Relaxed structures from a DFT study of Sn on Al's site at the threading screw (c-type) dislocation in AlN (P63mc)

They can include metastable forms and reference structures, such as a clean host or a free molecule. Learned potentials proposed many of the starting structures, and made any amorphous part.

The defect in the dipole's cell (Al335N336Sn, charge +1), relaxed in r2SCAN:
672
Lattice="17.0646 -18.8737 2.4891 20.2065 18.8737 -2.4891 0 0 9.9566" pbc="T T T"
N 26.645 11.691 -1.419
N 17.381 11.668 -1.327
N 15.842 14.323 -1.306
N 20.461 11.693 -1.204
N 23.553 11.701 -1.237
N 18.91 14.405 -1.095
Al 14.231 9.881 -1.022
N 22.007 14.407 -1.048
Al 26.671 9.894 -0.875
Al 15.802 7.218 -0.824
Al 17.354 9.877 -0.764
Al 15.798 12.53 -0.821
N 20.448 17.11 -0.793
Al 25.106 7.21 -0.749
Al 20.454 9.888 -0.653
Al 23.558 9.899 -0.692
Al 25.119 12.587 -0.676
Al 17.346 4.502 -0.557
Al 18.901 7.188 -0.647
Al 22.005 7.194 -0.621
Al 18.901 12.582 -0.62
Al 22.008 12.589 -0.573
Al 20.45 4.497 -0.465
Al 23.561 4.499 -0.517
Al 17.34 15.266 -0.507
Al 20.454 15.278 -0.387
Al 18.897 1.808 -0.231
Al 22.002 1.805 -0.221
N 4.912 4.508 -0.109
Al 23.502 -0.896 0.12
Al 1.799 0.887 0.09
Al 4.897 0.887 0.089
Al 35.952 0.882 0.139
N 31.068 1.787 0.114
N 7.98 4.616 0.095
Al 14.116 -0.919 0.197
Al 7.94 0.931 0.249
N 9.334 2.077 0.172
N 32.827 4.509 0.222
Al 26.535 -0.996 0.29
Al 32.761 0.898 0.285
N 9.6 7.206 0.401
Al 15.768 -3.577 0.494
Al 25.064 -3.622 0.528
Al 6.454 3.598 0.48
N 11.158 9.892 0.544
N 11.067 -4.495 0.599
N 11.16 4.503 0.587
N 29.774 -4.511 0.681
Al 29.622 -1.515 0.664
Al 11.064 1.503 0.672
N 29.722 4.545 0.679
Al 12.667 -3.522 0.824
Al 7.98 6.349 0.807
N 12.711 7.203 0.759
Al 26.596 -6.361 0.895
Al 31.309 3.56 0.916
Al 9.448 3.773 0.881
N 28.189 7.21 0.882
N 14.26 9.897 0.88
Al 28.057 -3.787 0.959
N 12.874 1.961 1.036
N 26.632 9.889 1.024
N 7.979 -4.478 1.054
N 31.451 -1.952 1.114
N 26.588 4.539 1.112
N 14.283 4.552 1.095
N 15.819 7.208 1.076
N 25.069 7.212 1.145
N 17.364 9.894 1.134
N 15.812 12.59 1.074
Al 11.134 -6.275 1.179
N 9.564 -1.729 1.219
Al 11.119 6.302 1.166
N 20.451 9.896 1.247
N 23.536 9.907 1.208
N 25.09 12.603 1.226
Al 9.577 -8.977 1.319
Al 29.738 -6.309 1.273
N 4.902 -4.47 1.345
N 28.131 1.865 1.344
N 17.347 4.472 1.343
Al 29.795 6.331 1.282
N 18.903 7.18 1.253
N 21.993 7.187 1.28
Al 12.674 8.994 1.318
N 18.907 12.606 1.279
N 21.996 12.608 1.326
N 20.443 4.473 1.436
N 23.539 4.48 1.388
N 17.358 15.31 1.386
Al 8.018 -6.29 1.55
Al 9.566 -3.609 1.508
N 6.429 -1.769 1.526
Al 28.203 3.753 1.536
Al 28.224 9.007 1.466
Al 14.223 11.683 1.478
N 20.451 15.306 1.512
Al 31.324 -3.675 1.628
N 34.391 -1.747 1.644
N 15.768 1.748 1.578
N 25.048 1.779 1.575
Al 12.704 3.681 1.557
Al 14.237 6.341 1.574
Al 26.646 6.347 1.635
Al 15.788 9.002 1.622
N 3.349 -1.765 1.669
N 18.876 1.768 1.67
N 21.976 1.77 1.68
Al 25.099 9.007 1.717
Al 26.653 11.666 1.664
Al 15.788 14.362 1.746
Al 17.334 6.294 1.812
Al 18.895 8.985 1.8
Al 22 8.994 1.834
Al 17.346 11.679 1.751
Al 23.553 11.694 1.842
Al 6.469 -3.602 1.914
Al 15.771 3.605 1.913
Al 20.443 6.292 1.912
Al 23.549 6.304 1.86
Al 20.449 11.687 1.872
N 17.3 -0.93 1.991
N 20.418 -0.926 1.984
N 23.513 -0.935 2.025
N 1.796 0.927 1.99
N 4.9 0.933 1.994
Al 29.553 0.89 1.968
N 35.949 0.933 2.032
Al 25.101 3.617 1.957
Al 18.893 14.379 1.982
Al 22.004 14.383 2.029
Al 3.359 -3.595 2.076
N 14.093 -0.975 2.117
N 26.532 -0.979 2.136
N 7.946 0.945 2.113
Al 18.881 3.599 2.075
Al 21.988 3.6 2.09
Al 7.883 -0.881 2.221
Al 10.671 -0.711 2.203
Al 26.491 0.828 2.211
Al 14.134 0.947 2.187
N 32.757 0.981 2.194
N 18.864 -14.376 2.332
N 18.87 -3.612 2.26
N 21.983 -3.619 2.28
Al 32.755 -0.957 2.257
Al 4.894 -0.907 2.335
N 29.442 -0.823 2.291
Al 17.311 0.909 2.336
Al 20.449 17.07 2.279
N 15.739 -14.375 2.428
N 20.429 -6.299 2.44
N 15.753 -3.616 2.389
N 25.09 -3.637 2.432
Al 1.8 -0.906 2.377
Al 35.955 -0.908 2.378
Al 20.418 0.907 2.37
Al 23.503 0.903 2.362
N 10.977 1.005 2.436
N 6.472 3.623 2.385
N 17.314 -11.688 2.515
N 20.425 -11.681 2.484
N 18.873 -8.991 2.52
N 17.319 -6.299 2.491
N 23.543 -6.312 2.538
N 23.523 -11.647 2.604
N 15.768 -8.998 2.632
N 21.98 -8.983 2.553
N 14.202 -11.673 2.694
N 25.102 -8.996 2.736
N 14.211 -6.333 2.69
N 12.638 -3.676 2.728
Al 15.738 -1.766 2.727
Al 18.861 -1.784 2.666
Al 21.961 -1.791 2.686
Al 3.354 1.784 2.675
N 9.553 3.699 2.74
N 8.025 6.328 2.706
N 26.653 -6.318 2.795
N 28.189 -3.653 2.821
Al 25.036 -1.81 2.811
Al 6.435 1.788 2.774
Al 34.415 1.771 2.792
N 31.315 3.724 2.806
Al 17.317 -15.293 2.878
Al 20.421 -15.294 2.855
N 12.648 -8.981 2.885
Al 20.423 -4.484 2.914
Al 18.877 -12.597 3.033
N 11.087 -11.659 2.995
Al 17.326 -4.479 2.967
Al 23.522 -4.498 3.003
Al 9.492 1.855 3.044
Al 4.908 4.486 2.967
Al 14.212 -15.292 3.054
Al 15.777 -12.593 3.137
Al 21.971 -12.587 3.08
Al 17.334 -9.897 3.145
Al 20.426 -9.89 3.108
Al 18.88 -7.186 3.071
Al 21.972 -7.184 3.099
N 11.086 -6.294 3.079
Al 28.152 -1.783 3.079
N 11.161 6.279 3.066
Al 23.515 -9.872 3.224
N 9.537 -8.978 3.217
Al 15.792 -7.2 3.193
N 29.783 -6.272 3.174
Al 14.243 -4.532 3.175
Al 7.977 4.524 3.226
N 29.762 6.358 3.182
N 12.712 8.972 3.218
Al 14.234 -9.882 3.326
Al 25.072 -7.199 3.281
Al 26.609 -4.51 3.291
Al 12.726 -1.953 3.315
Al 32.923 4.565 3.265
Al 12.677 -12.572 3.383
N 9.423 -3.717 3.378
Al 31.479 2 3.377
N 28.113 3.96 3.395
N 28.195 9.016 3.365
N 14.269 11.672 3.375
Al 26.635 -9.879 3.475
Al 12.683 -7.189 3.477
N 7.957 -6.321 3.45
N 31.326 -3.526 3.537
N 12.672 3.524 3.454
N 14.253 6.272 3.469
N 26.599 6.393 3.535
Al 9.567 7.192 3.472
N 15.813 8.975 3.52
Al 11.132 -9.872 3.623
Al 28.189 -7.188 3.586
N 25.076 9.02 3.617
Al 11.125 9.885 3.624
N 17.377 11.671 3.646
N 26.635 11.684 3.565
N 15.852 14.363 3.629
Al 11.102 -4.503 3.664
N 29.743 1.36 3.739
Al 11.075 4.497 3.684
N 17.353 6.267 3.711
N 18.912 8.972 3.699
N 22 8.986 3.736
N 23.547 11.71 3.742
Al 9.57 -7.193 3.836
Al 29.711 -4.488 3.765
N 6.427 -3.57 3.824
N 10.963 -1.368 3.798
N 15.79 3.562 3.804
Al 29.835 4.593 3.757
N 20.45 6.271 3.812
N 23.542 6.282 3.764
Al 12.664 7.188 3.849
N 20.46 11.691 3.774
N 25.111 3.578 3.877
Al 28.225 7.239 3.949
N 18.917 14.396 3.884
N 22.011 14.409 3.93
N 3.338 -3.567 3.975
N 18.891 3.572 3.973
N 21.993 3.571 3.991
Al 14.228 9.877 3.96
N 7.902 -0.863 4.068
N 26.428 0.763 4.101
N 14.125 0.867 4.101
Sn 27.907 2.103 4.128
Al 14.199 4.486 4.149
Al 26.661 9.896 4.108
Al 15.801 12.551 4.14
Al 7.968 -4.585 4.17
Al 9.287 -2.048 4.203
N 4.88 -0.873 4.234
N 32.802 -0.857 4.18
N 17.308 0.877 4.228
Al 26.589 4.687 4.25
Al 15.778 7.187 4.154
Al 25.077 7.255 4.236
Al 17.345 9.873 4.211
N 20.471 17.108 4.181
N 1.793 -0.875 4.276
N 35.958 -0.87 4.272
N 20.418 0.878 4.269
N 23.49 0.869 4.264
Al 12.456 1.764 4.256
Al 18.888 7.184 4.329
Al 20.447 9.887 4.325
Al 23.546 9.913 4.289
Al 25.117 12.593 4.303
Al 4.901 -4.495 4.424
Al 17.315 4.492 4.418
Al 21.993 7.197 4.358
Al 18.901 12.576 4.359
Al 22.005 12.592 4.406
Al 31.277 -1.863 4.451
Al 20.435 4.497 4.512
Al 23.543 4.507 4.459
Al 17.356 15.258 4.471
N 15.806 -1.822 4.622
N 18.892 -1.812 4.564
N 22.002 -1.818 4.586
N 3.381 1.812 4.575
Al 15.706 1.803 4.598
Al 20.461 15.277 4.59
Al 6.432 -1.803 4.663
N 25.135 -1.835 4.719
Al 34.385 -1.806 4.669
N 6.518 1.811 4.675
Al 18.856 1.806 4.741
Al 25.008 1.801 4.716
N 34.468 1.829 4.686
N 17.312 -15.26 4.777
N 20.425 -15.261 4.755
N 20.441 -4.502 4.815
Al 3.348 -1.803 4.753
Al 21.956 1.807 4.767
N 14.199 -15.252 4.948
N 18.877 -12.578 4.933
N 17.333 -4.506 4.866
N 23.561 -4.513 4.906
N 9.702 1.856 4.902
N 4.939 4.498 4.869
N 15.764 -12.572 5.037
N 21.986 -12.57 4.98
N 17.33 -9.895 5.044
N 20.436 -9.885 5.009
N 18.884 -7.196 4.971
N 21.994 -7.192 5
N 28.367 -1.828 4.973
N 23.544 -9.875 5.123
N 15.79 -7.222 5.092
N 14.268 -4.608 5.071
N 12.913 -2.069 5.148
Al 17.346 -0.882 5.063
Al 20.439 -0.888 5.061
Al 23.547 -0.898 5.106
Al 1.827 0.887 5.069
Al 4.937 0.884 5.079
Al 36.013 0.885 5.113
N 8.059 4.514 5.117
Al 17.316 -17.089 5.181
N 14.215 -9.867 5.224
N 25.114 -7.203 5.178
N 26.695 -4.516 5.181
Al 14.307 -0.923 5.224
Al 8.13 0.925 5.178
N 31.62 2.097 5.202
N 32.916 4.626 5.165
N 12.664 -12.518 5.274
Al 18.889 -3.58 5.339
Al 26.738 -0.996 5.256
Al 32.991 0.929 5.319
Al 18.877 -14.393 5.41
N 26.671 -9.888 5.373
N 12.653 -7.192 5.379
Al 21.99 -3.589 5.358
N 9.612 7.191 5.369
Al 15.782 -14.389 5.508
N 11.101 -9.861 5.523
N 28.241 -7.203 5.483
Al 20.435 -6.281 5.519
Al 15.794 -3.591 5.455
Al 25.094 -3.608 5.524
Al 6.479 3.58 5.474
N 11.159 9.876 5.523
Al 17.338 -11.693 5.593
Al 20.428 -11.688 5.563
Al 18.886 -8.986 5.597
Al 21.977 -8.981 5.634
Al 17.343 -6.284 5.566
Al 23.535 -6.291 5.62
N 11.089 -4.492 5.564
Al 11.184 -1.494 5.65
Al 29.934 1.445 5.643
N 11.181 4.499 5.578
Al 23.515 -11.672 5.692
Al 15.803 -8.995 5.713
N 9.54 -7.185 5.736
N 29.828 -4.509 5.658
N 29.761 4.504 5.661
N 12.708 7.186 5.745
Al 14.25 -11.658 5.769
Al 25.083 -8.991 5.814
Al 14.274 -6.339 5.784
Al 9.582 3.528 5.803
Al 8.019 6.292 5.777
N 28.196 7.215 5.85
Al 26.643 -6.3 5.864
Al 12.802 -3.764 5.857
Al 28.221 -3.547 5.862
N 14.264 9.875 5.858
Al 12.691 -8.975 5.965
N 9.373 -1.952 6.015
Al 31.47 3.76 5.971
N 14.271 4.483 6.031
N 15.814 7.183 6.049
N 26.646 9.907 6.007
N 15.85 12.531 6.038
Al 11.152 -11.639 6.086
Al 11.134 -6.288 6.144
N 7.966 -4.541 6.074
N 28.09 1.933 6.117
N 26.636 4.553 6.145
N 25.083 7.216 6.135
N 17.373 9.868 6.109
N 12.685 1.735 6.197
Al 11.116 6.28 6.156
N 18.908 7.173 6.23
N 20.457 9.891 6.226
N 23.544 9.91 6.189
N 25.104 12.614 6.202
Al 9.581 -8.97 6.295
Al 29.74 -6.294 6.262
N 4.901 -4.461 6.324
N 31.401 -1.809 6.317
N 17.349 4.473 6.321
Al 29.79 6.319 6.251
N 22.001 7.183 6.259
Al 12.676 8.979 6.297
N 18.918 12.594 6.26
N 22.006 12.608 6.305
N 20.454 4.47 6.413
N 23.556 4.47 6.357
Al 28.233 9.011 6.444
Al 14.239 11.66 6.444
N 17.378 15.295 6.38
Al 9.544 -3.67 6.536
N 15.818 1.775 6.502
Al 12.682 3.616 6.486
Al 14.232 6.295 6.528
N 20.468 15.306 6.489
Al 8.012 -6.327 6.553
Al 31.332 -3.683 6.605
N 34.463 -1.775 6.572
N 6.478 -1.74 6.559
N 25.129 1.742 6.605
N 18.897 1.77 6.642
Al 28.217 3.685 6.625
Al 26.665 6.359 6.64
Al 15.79 8.981 6.595
Al 26.678 11.698 6.642
N 3.367 -1.761 6.654
N 22.004 1.767 6.667
Al 25.11 9.016 6.7
Al 17.367 11.645 6.73
Al 15.851 14.266 6.749
Al 17.338 6.291 6.79
Al 23.559 6.298 6.839
Al 18.904 8.974 6.779
Al 22.008 8.992 6.813
Al 23.566 11.699 6.82
Al 6.476 -3.596 6.894
Al 15.779 3.608 6.891
Al 25.12 3.604 6.945
Al 20.45 6.289 6.891
Al 20.461 11.682 6.852
N 17.347 -0.929 6.968
N 20.449 -0.925 6.961
N 23.565 -0.937 6.999
N 1.822 0.928 6.97
N 4.944 0.936 6.973
N 35.992 0.933 7.017
Al 18.89 3.6 7.05
Al 18.916 14.37 6.961
Al 22.02 14.384 7.008
N 17.336 -17.058 7.08
Al 3.364 -3.592 7.058
N 14.302 -0.939 7.089
N 8.152 0.982 7.098
Al 22.003 3.598 7.073
N 18.887 -3.612 7.239
N 26.76 -1.001 7.161
Al 8.111 -0.939 7.167
Al 30.173 -0.814 7.168
Al 11.572 0.72 7.179
Al 14.361 0.888 7.197
Al 26.737 0.904 7.238
N 32.956 0.932 7.18
N 18.883 -14.374 7.311
N 21.999 -3.619 7.257
Al 4.932 -0.903 7.318
Al 33.008 -0.896 7.289
Al 17.351 0.911 7.31
Al 20.442 0.907 7.349
Al 23.554 0.899 7.346
Al 20.475 17.069 7.264
N 15.772 -14.36 7.406
N 20.437 -6.301 7.418
N 15.777 -3.618 7.361
N 25.114 -3.639 7.416
N 11.272 -0.997 7.413
Al 1.82 -0.905 7.357
Al 36 -0.909 7.358
N 30.003 0.907 7.361
N 6.493 3.62 7.37
N 17.327 -11.681 7.493
N 20.438 -11.685 7.464
N 18.881 -8.991 7.498
N 21.99 -8.992 7.533
N 17.33 -6.3 7.467
N 23.55 -6.312 7.519
N 23.547 -11.68 7.588
N 15.779 -8.986 7.612
Al 18.891 -1.784 7.647
Al 3.38 1.785 7.65
N 14.229 -11.636 7.669
N 25.105 -9.01 7.71
N 14.228 -6.32 7.684
N 12.697 -3.692 7.716
Al 15.812 -1.783 7.749
Al 21.99 -1.791 7.661
Al 6.506 1.771 7.709
N 9.61 3.682 7.708
N 8.037 6.336 7.669
Al 20.439 -15.294 7.833
N 26.659 -6.353 7.753
N 28.23 -3.717 7.755
Al 25.101 -1.797 7.753
Al 34.462 1.787 7.813
N 31.335 3.644 7.845
Al 17.338 -15.291 7.857
N 12.652 -8.972 7.865
Al 17.34 -4.483 7.942
Al 20.435 -4.485 7.893
Al 4.919 4.479 7.949
Al 14.246 -15.272 8.013
Al 18.886 -12.596 8.012
N 11.1 -11.651 7.989
Al 18.886 -7.187 8.05
N 11.092 -6.269 8.045
Al 23.532 -4.495 7.986
Al 12.756 -1.847 8.02
Al 15.79 -12.581 8.113
Al 21.983 -12.597 8.061
Al 17.341 -9.893 8.125
Al 20.432 -9.893 8.087
Al 21.979 -7.19 8.078
Al 31.357 1.789 8.131
N 11.164 6.298 8.058
N 29.743 6.284 8.149
Al 23.525 -9.894 8.2
N 9.543 -8.96 8.196
Al 15.803 -7.194 8.181
N 29.784 -6.312 8.163
Al 26.623 -4.557 8.224
Al 14.273 -4.516 8.203
Al 8.005 4.537 8.155
N 12.714 8.981 8.196
Al 14.246 -9.861 8.308
Al 25.074 -7.215 8.251
Al 28.126 -1.998 8.329
Al 9.52 1.96 8.296
Al 32.922 4.511 8.29
N 28.199 8.988 8.344
N 14.269 11.67 8.346
Al 12.72 -12.516 8.374
N 7.998 -6.263 8.447
N 9.578 -3.516 8.433
N 12.825 3.723 8.356
N 14.293 6.327 8.429
Al 26.635 -9.896 8.45
Al 12.686 -7.179 8.451
N 31.447 -3.753 8.464
N 28.203 3.543 8.521
N 26.645 6.296 8.53
Al 9.567 7.193 8.455
N 15.823 8.992 8.496
Al 11.132 -9.862 8.607
Al 28.187 -7.208 8.569
Al 11.147 4.51 8.643
N 25.095 8.994 8.595
Al 11.123 9.877 8.602
Al 11.175 -4.487 8.662
Al 29.762 -4.529 8.74
N 17.366 6.277 8.693
N 23.551 6.272 8.737
N 18.918 8.973 8.679
N 22.006 8.983 8.713
Al 9.587 -7.175 8.827
N 6.459 -3.555 8.785
N 29.889 -1.417 8.79
N 11.283 1.374 8.777
N 15.821 3.576 8.8
N 25.097 3.563 8.835
Al 29.822 4.51 8.752
N 20.46 6.271 8.791
Al 12.681 7.201 8.815
N 18.91 3.573 8.949
Al 28.234 7.206 8.94
N 3.359 -3.566 8.956
N 14.343 0.868 9.045
N 22.005 3.572 8.971
Al 8.05 -4.476 9.128
N 8.121 -0.86 9.082
N 32.958 -0.874 9.137
Al 14.28 4.592 9.148
Al 9.791 -1.755 9.235
N 4.935 -0.871 9.211
N 17.366 0.877 9.209
N 20.451 0.877 9.247
N 23.558 0.868 9.238
N 26.723 0.856 9.154
Al 12.959 2.054 9.181
Al 26.654 4.526 9.191
Al 31.572 -2.065 9.255
N 1.816 -0.876 9.255
N 35.991 -0.875 9.258
Al 4.933 -4.484 9.399
Al 28.26 1.855 9.402
N 18.862 -1.811 9.547
N 3.348 1.813 9.549
N 25.032 -1.85 9.639
Al 6.539 -1.795 9.579
N 15.727 -1.807 9.65
N 21.968 -1.819 9.559
N 6.439 1.827 9.605
Al 15.814 1.809 9.639
Al 25.13 1.803 9.63
N 20.437 -15.26 9.733
Al 3.384 -1.8 9.724
Al 34.448 -1.814 9.704
N 34.344 1.811 9.716
N 17.323 -15.259 9.757
N 17.305 -4.499 9.845
N 20.423 -4.502 9.793
N 14.212 -15.253 9.917
N 18.877 -12.576 9.912
N 23.531 -4.523 9.883
N 12.546 -1.853 9.877
N 15.763 -12.569 10.014
N 21.988 -12.577 9.961
N 17.32 -9.887 10.024
N 20.43 -9.887 9.987
N 18.871 -7.193 9.951
N 21.981 -7.197 9.977
Al 20.416 -0.887 10.04
N 23.535 -9.886 10.097
N 15.763 -7.196 10.078
N 26.598 -4.636 10.122
N 14.188 -4.512 10.094
N 27.915 -2.131 10.134
Al 17.308 -0.88 10.053
Al 17.339 -17.087 10.164
N 14.206 -9.873 10.207
N 25.083 -7.239 10.151
N 12.66 -12.558 10.273
N 12.636 -7.19 10.349
Al 18.87 -3.58 10.317
Al 21.971 -3.589 10.336
Al 18.884 -14.392 10.388
N 26.666 -9.892 10.352
Al 15.785 -14.385 10.481
Al 20.428 -11.69 10.541
N 11.093 -9.88 10.503
N 28.223 -7.214 10.471
Al 17.329 -6.278 10.549
Al 20.424 -6.281 10.496
Al 17.334 -11.689 10.571
Al 18.88 -8.984 10.576
Al 21.972 -8.984 10.61
Al 23.521 -6.3 10.594
Al 23.517 -11.678 10.662
Al 15.788 -8.983 10.693
N 9.542 -7.185 10.724
Al 14.243 -11.67 10.755
Al 25.069 -9.01 10.792
Al 14.23 -6.288 10.756
Al 12.681 -8.976 10.943
Al 11.133 -11.671 11.055
N 17.292 -17.062 12.064
